- SiH3N(CH3)2 adsorbed on Ni/Si-terminated NiSi(111) precovered with 1.7 CH2CHCH2 per nm², 1.16 nm² cell: optB88-vdW//rev-vdW-DF2 (remark: the same calculation in rev-vdW-DF2 missed its lab check on clean surfaces; an adsorbed state may be short-lived; it may split as it lands; it binds differently on the clean surface) coverage-induced change in adsorption energy from the clean surface (positive if weaker) 0.37 eV
- amorphous InGaZnO4, O atom (bonded to 2 In, 1 Ga and 1 Zn; to 1 In and 2 Ga without the defect; 2.39 Å from the defect) at an O vacancy holding one H (charge -1; as H on metal; the missing O was bonded to 1 In and 2 Ga; nearest metals Ga at 1.5 Å, Zn at 1.6 Å, Zn at 2.3 Å, Ga at 2.5 Å and Ga at 3.0 Å): LAK on r²SCAN geometries (remark: such values missed their lab check; a learned potential made the glass; metals trap two of the electrons, and in HSE06 such forms are almost never as stable as charge +1) ¹⁷O quadrupolar coupling constant C_Q -3.41 MHz
- bare copper(111), inhibitor layer of pentanenitrile (bound by BuCN → C5H8N* + ½ H2), 1.48 nm² supercell: optB88-vdW//r²SCAN+rVV10 (remark: r2SCAN+rVV10 missed its lab check on layers' densities and losses; the full layer is unfavourable at 200 °C and 100 Pa; this layer may not form) differential reaction energy per molecule between coverages of 5.4 and 6.1 nm⁻² 0.27 eV, differential reaction energy per molecule between coverages of 6.1 and 6.7 nm⁻² 0.85 eV
- gas-phase protolysis MoO2Br2 + HN(CH3)2 → MoO2(N(CH3)2)Br + HBr: PBE0-D3(BJ)//ωB97X-D3(BJ) (remark: the same calculation in ωB97M-V missed its lab check on activation energies) activation enthalpy ΔH‡ at 298 K for the singlet pathway from isolated reactants 25.9 kJ/mol
- ferroelectric orthorhombic (Pca2_1) Hf0.25Zr0.75O2 with 3.12% uncompensated oxygen vacancies (per O site), stress-free, one Zr24Hf8O62 SQS, homogeneous ferroelectric reversal along the tetragonal-mediated path: r²SCAN+rVV10 (remark: not checked against measurements) polarisation switching barrier 52.6 meV per formula unit, ΔE(reversed − initial), same dopant site occupancy 0.9 meV per formula unit, Ps = ΔP/2 along the c axis 55.6 μC/cm²
- P at the Σ5 (310)[001] symmetric tilt grain boundary in bcc Mo, substituting for Mo 2.1 Å from the boundary plane, one solute atom per 0.78 nm²: DFT (r2SCAN) (remark: this method missed its lab check) energy change on moving the solute from a substitutional site in bulk Mo to the segregation site -0.52 eV
- amorphous SiO2 with 4.1 OH per nm², carrying the product of O-H* + RuCp2 → O-Ru(C5H5)* + CpH, H2 adsorbed, 1.45 nm² supercell: transition-state theory on optB88-vdW//r²SCAN+rVV10 (remark: not checked against measurements; one patch of a glass that a learned potential made; the precursor's own reaction is doubtful; the slab has a lower form) decadic logarithm of the molecular desorption rate constant in s⁻¹ at 150 °C 12.6
- YAgSb2 (P4/nmm), crystal structure from r2SCAN: r²SCAN + Boltzmann transport with a constant mean free path (remark: this method missed its lab check; a component's sign depends on the scattering that is assumed; may not be converged; the bands' parts of the mean Hall coefficient nearly cancel, so unequal scattering could change even its sign; so anisotropic that a polycrystal's value can lie far from the mean) ordinary low-field Hall coefficient RH for B ∥ a at 295 K (negative for electrons) -3.92 ×10⁻¹⁰ m³/C, low-field ordinary Hall coeff. (295 K, B ∥ c, n-type negative) 1.14 ×10⁻¹⁰ m³/C, direction-averaged ordinary low-field Hall coefficient RH at 295 K (negative for electrons) -2.23 ×10⁻¹⁰ m³/C
- the reaction SiHF2* → SiHF* + F* on Si-terminated C49-TiSi2(021) (axes a < c < b): harmonic transition-state theory on r²SCAN+rVV10//rev-vdW-DF2 (remark: the same calculation in rev-vdW-DF2 missed its lab check on barriers) log10 of the rate constant of the forward reaction in s⁻¹ at 200 °C 3.7, log10 of the rate constant of the forward reaction in s⁻¹ at 300 °C 5.3, log10 of the rate constant of the forward reaction in s⁻¹ at 400 °C 6.4, log10 of the site-normalized backward rate constant in s⁻¹ at unit coverages, 300 °C 5.7
- the gas-phase addition MoO2Br2 + HCHO → Mo(HCOO)(OH)Br2: PW6B95-D3(BJ)//ωB97X-D3(BJ) (remark: not checked against measurements) TS enthalpy at 298 K vs. separated reactants (triplet path, step 2 of 2) 223.5 kJ/mol
- atomic N adsorbed on bare CoSi2(111), ending in a Si-Co-Si trilayer, coverage 0.91 per nm²: r²SCAN+rVV10 (remark: a bond of the surface opens) sum of the net atomic Bader charges over the adsorbate -2.24 e, work function change upon adsorption -0.23 eV, absolute net spin population of the adsorbate from Hirshfeld analysis 0.00 μ_B
- the gas-phase dissociative ionization e⁻ + AsH2(SMe) → AsH2 + SMe⁺ + 2 e⁻: CCSD(T)//ωB97X-D3(BJ) (remark: not checked against measurements) thermochemical threshold Eth(0 K) 11.63 eV
- GaN (P63mc), interstitial H atom at an edge-type threading dislocation (a-type), Burgers vector 1/3⟨11-20⟩, line along [0001], glide plane (1-100), core structure: 5/7 ring, one defect per 10.4 Å of line: dielectric-dependent r²SCAN hybrid on r²SCAN geometries (remark: the same calculation in r2SCAN missed its lab check in Si) binding energy to the dislocation, positive if they attract, Fermi level 51% of the way up the gap, charge 0 at the core and +1 in the bulk 2.71 eV
- 4H-SiC (P63mc), B on Si's site next to B on Si's site, 4H polytype, charge -1, spin 1/2, on the hexagonal site of Si and the hexagonal site of Si, about C1 symmetry, nucleus: C with 4 Si at 1.88 to 1.89 Å, 2.95 Å from the atom with the most spin: DD-PBE0 on HSE06 geometries isotropic HFCC for ¹³C 11.5 MHz, dipolar ¹³C hyperfine coupling constant T (A∥ = a_iso + 2T) 3.64 MHz, spin-up minus spin-down electron count in the atom's Voronoi cell 0.033 electrons
- monoclinic HfO2, phosphorus substitutional on oxygen, charge +2, spin 1/2, on the O site with 3 Hf at a mean 2.08 Å, about C1 symmetry, nucleus: P with 1 O at 1.69 Å and 3 Hf at 2.50 to 2.82 Å, part of the defect and with the most spin: hybrid DFT (HSE06) (remark: this charge is never the stable one; the isotropic part lacks core polarization) ³¹P HFC Axx (principal value of smallest magnitude) -7.26 MHz, ³¹P hyperfine parameter Ayy (principal value of intermediate magnitude) 10.3 MHz, ³¹P HFC Azz (principal value of largest magnitude) 689 MHz
- 4H-SiC (P63mc) with As on 6.25% of the C sites (3.0×10²¹ cm⁻³), periodic array of neutral dopants, site beside 4 Si (hexagonal), at the undoped r2SCAN lattice, site symmetry 3m: DFT (r2SCAN) (remark: not checked against measurements; another form is close in energy, and other methods may prefer it) average As nearest-neighbor distance 2.193 Å, distance from As to its closest neighboring atom 2.191 Å, d_max(As–NN) 2.200 Å, shift of As away from its nominal lattice site 0.06 Å, ⟨dNN⟩ of the replaced atom in the pure host 1.886 Å, mean stress-free linear lattice strain 1.587 %
- a-Si3N4 with 4.3 NH2/nm² and 4.3 NH/nm², reaction MoO2Br2 → MoO2Br2* (in which the surface's Si-N bond parts), 1.16 nm² supercell: HSE06-D3(BJ)//r²SCAN+rVV10 (remark: r2SCAN+rVV10 missed its lab check on barriers; its edge-sharing tetrahedra may be unusually reactive; one patch of a glass that a learned potential made; the slab has a lower form) Ea from the adsorbed state 1.37 eV, apparent activation energy relative to the separated reactants -0.43 eV
- Si4O5N2/Si(001), Si dangling bond (backed by three Si, a model of the Pb1 centre) with added H near the interface, 1.1 Å deep in Si, measured from interface 2: HISS (remark: one site in one model; a lower structure may be missing; the same calculation in HSE06 missed its lab check) defect passivation energy with chemical potentials set by H2 molecules (Fermi energy at Si midgap, negative if exothermic) -1.14 eV
- gas-phase reaction CH3Br → CH2Br + H: a collision-limit estimate on CCSD(T)//PBE0-D3(BJ) (remark: not checked against measurements) maximum possible log10 k∞ at 200 °C, k∞ in s⁻¹ -29.0, maximum possible log10 k∞ at 300 °C, k∞ in s⁻¹ -20.8, maximum possible log10 k∞ at 400 °C, k∞ in s⁻¹ -15.1
- the reaction RuO(Me-amd)* → RuO* + Me-amd* on Ru(0001), Me-amd: N,N'-dimethylacetamidinate: optB88-vdW//rev-vdW-DF2 (remark: the same calculation in rev-vdW-DF2 missed its lab check) reaction barrier measured from the adsorbed reactant 0.42 eV
- Si-O bond breaking by OH⁻(aq) in SiO2 modeled as a Si(OH)3-OSiH3 cluster, 3 extra explicit H2O, [etchant] = 1 M, associative pathway: LC-ωPBE-D3(BJ)/SMD//B3LYP-D4 (remark: this method missed its lab check) activation free energy at 25 °C (largest rise from the reactants or any earlier minimum) 59.8 kJ/mol, log10 of the pseudo-first-order Eyring rate constant per bond in s⁻¹ at 25 °C and 1 mol/L etchant 2.3
- a-Ga2O3:Cl_i, at a site where it rests at charge -1 as a chloride ion, with Cl bonded to Ga at 2.30 Å, Fermi level at the conduction band minimum, against ½Cl2: HSE06 (relaxed in HSE06) (remark: a learned potential made the glass; not checked against measurements; one site in one model) formation energy of the defect in the -1 charge state -1.06 eV
- V2AlC (P63/mmc), Ru on V's site: DFT (r2SCAN) (remark: not checked against measurements) heat of solution of ruthenium (references: bulk Ru and bulk V) 1.17 eV
- a-Al2O3 with an OH site density of 7.2 sites/nm², reaction [CHO2]* + MoO2Cl2 → Cl* + [CHO2]MoO2Cl* at a full inhibitor layer of HCOOH (bound by HCOOH + OH* → CHO2* + H2O; 4.5 per nm²), less one molecule per cell,, 1.11 nm² surface unit cell, gas-phase pressure of 10 Pa: transition-state theory on HSE06-D3(BJ)//r²SCAN+rVV10 (remark: not checked against measurements; one patch of a glass that a learned potential made; other bonds change too; the product can fall back, so it assumes a further step that takes 1 s; the slab has a lower form; with estimated vibrations) lg(r_net / s⁻¹) per site, competing pathways excluded, T = 250 °C -9.6, lg(r_net / s⁻¹) per site, competing pathways excluded, T = 400 °C -10.5, lg(r_net / s⁻¹) per site, competing pathways excluded, T = 550 °C -11.0
- amorphous In-Ga-Zn oxide (In:Ga:Zn = 4:1:1), metal with a share of the trapped electrons at an O vacancy holding one H (charge -1; with two electrons trapped on metals): r²SCAN ΔSCF (remark: not checked against measurements; a learned potential made the glass; most sites may ionize in a larger cell; some sites aren't minima in HSE06; some sites include a lasting rearrangement of the glass; most sites are probably less stable than at charge +1) In 3d binding energy shift scatter (1σ, 13 sites where the selected atom is In) 0.22 eV
- ZrO2:Cd (6.25 cat%) in the monoclinic P21/c phase with compensating V_O on 3.12% of sites, σ = 0, single SQS configuration, Zr30Cd2O62: HSE06 on r²SCAN+rVV10 geometries (remark: not checked against measurements) computed electronic band gap (counting any defect levels) 4.72 eV
- bare tungsten(110), Mo(CO)6 adsorbed on a full inhibitor layer of isopropanol (bound by iPrOH → C3H7O* + ½ H2; 4.0 per nm²), 1.48 nm² surface unit cell, gas-phase pressure of 10 Pa: transition-state theory on r²SCAN+rVV10 (remark: not checked against measurements; it binds more strongly between the inhibitors; with estimated vibrations) log10(equilibrium coverage) of the molecularly adsorbed species at 250 °C, as a fraction of sites and with reactions neglected -9.0
- a-In–Ga–Zn–O with cation ratio In:Ga:Zn = 1:1:4, O atom (bonded to 1 In and 2 Zn; 3.57 Å from the defect) at interstitial H (charge -1; as H on metal; nearest metals Ga at 1.6 Å, Zn at 2.6 Å, Zn at 2.9 Å, Zn at 3.0 Å and Zn at 3.0 Å): LAK on r²SCAN geometries (remark: such values missed their lab check; a learned potential made the glass; usually not the lowest form at this charge) ¹⁷O quadrupolar coupling constant C_Q -2.97 MHz
- bare Co(0001), tetrakis(dimethylamido)hafnium adsorbed on a full inhibitor layer of 3-hexyne (bound by hexyne → C6H9* + ½ H2; 3.4 per nm²), less one molecule per cell,, 1.47 nm² cell: r²SCAN+rVV10 closest H···Co contact, H of the molecule to Co of the surface 2.64 Å, elevation of the precursor's Hf above the highest non-hydrogen atom of the undisturbed layer 2.2 Å, Q_Bader(adsorbate) -0.01 e
- Si(100)-2×1 surface saturated with H–Si–Si–OH dimers, all oriented the same way within a row, C atom (in C12H33HfN4; bonded to 3 H and C; C-C 1.53 Å; one of 3 alike) of reacted Hf(NEtMe)4 (turned into C12H33HfN4 (with H from the slab, on O)), surface concentration Γ = 0.42 nm⁻²: r²SCAN ΔSCF on r²SCAN+rVV10 geometries (remark: not checked against measurements; other products may be lower) ΔBE(C 1s) vs. C bonded to 3 H and 1 C in Hf(NEtMe)4(g) -0.46 eV, initial-state part of the C 1s shift (relative to C bonded to 3 H and C in gaseous Hf(NEtMe)4) 0.31 eV, final-state (screening) part of the C 1s shift (relative to C bonded to 3 H and C in gaseous Hf(NEtMe)4) -0.77 eV
- bcc Mo(110) / 9 atomic planes of O-terminated monoclinic MoO2(010) / hcp Ru(0001) junction, stacking sequence from the bottom, 23:6:27 surface-cell match, coherency strain at most 4%, relative azimuthal rotation of close-packed rows between neighbours 5° then 24°: LDA + Landauer transport (remark: the same calculation in r2SCAN missed its lab check on sharp joins of pure metals; an idealized interface; a layer is distorted or partly rebuilt; its magnetic state is unsure; may not be converged; a lower structure may exist) specific resistance for spin-up electrons 6.66 fΩ m², spin-resolved specific resistance (spin down) 6.66 fΩ m²
- bare TiN(100) surface versus an amorphous SiO2 surface with 4.1 OH per nm², initial uptake of RuO4 after the inhibitor HCOOH (100 Pa; a layer with a one-molecule gap in each cell wherever it stays), precursor pressure of 10 Pa: transition-state theory on rev-vdW-DF2//r²SCAN+rVV10 (no better than guessing on published processes) (remark: this method missed its lab check on sticking probabilities; first steps on ideal surfaces, not a film's selectivity; one patch of a glass that a learned potential made; the slab has a lower form; this approach missed its lab check on selectivity; uptake on SiO2 may be too low; uptake on TiN(100) may be too high) log10 of the uptake rate on TiN(100) over that on SiO2 at 150 °C 6.9, log10 of the uptake rate on TiN(100) over that on SiO2 at 250 °C 6.3, log10 of the uptake rate on TiN(100) over that on SiO2 at 350 °C 6.2